Simulation summary

1. CrSbO$_4$ (space group #109): PBE+U stabilization energy of the best altermagnetic state over the best non-altermagnetic state 1.5 meV per magnetic atom, average AM spin splitting 0.073 eV, max. AM spin splitting 0.43 eV
2. EuAu$_2$Si$_2$ (space group #139): r2SCAN meta-GGA maximum local magnetic moment 6.76 μ_B, μ_0M_s 0.00 T, abs((N_↑ − N_↓)/(N_↑ + N_↓)) at E$_F$ 0.0 %, E(lowest non-FM order) − E(FM) -8 meV per magnetic atom
3. Na$_2$Tl$_4$(CO$_3$)$_3$ (space group #8): r2SCAN meta-GGA ΔE$_f$ -1.41 eV/atom
4. LuHfAs2 (space group P-4m2), no spin: r2SCAN meta-GGA ΔE$_f$ -0.80 eV/atom
5. La$_4$C (space group #162): r2SCAN meta-GGA theoretical band gap E$_g$ 0.00 eV
6. cubic perovskite CsYbF$_3$: PBE0 theoretical smallest direct band-gap energy E$_g$,dir 2.56 eV, theoretical density 6.01 g cm⁻³, formation energy with respect to competing phases -15 meV atom⁻¹
7. BaIn$_2$Te$_4$ (space group #66): HSEsol theoretical smallest direct band-gap energy E$_g$,dir 1.83 eV, theoretical band-gap energy (incl. SOC) 1.39 eV, theoretical density 5.65 g cm⁻³, formation energy with respect to competing phases -62 meV atom⁻¹
8. Tl$_4$GeS$_4$ (space group #9): DD-RSH-CAM with spin-orbit coupling theoretical band gap E$_g$ 2.30 eV [measured: Tl4GeS4 (phase not stated): band gap = 2.1 eV]
9. RhVO$_4$ (space group #2): HSE06 hybrid DFT theoretical smallest direct band-gap energy E$_g$,dir 1.36 eV
10. GdMoC$_2$ (space group #194): DFT-LDA theoretical density 9.14 g cm⁻³, density of states at the Fermi level 0.36 per eV per atom
11. ordered Cs$_{0.25}$Li$_{0.75}$N$_3$ (space group #12): r2SCAN meta-GGA ΔE$_f$ -0.10 eV/atom
12. Ca$_3$Cu$_2$O$_4$Cl$_2$ (space group #139): r²SCAN+rVV10 V/N 14.1 Å3/atom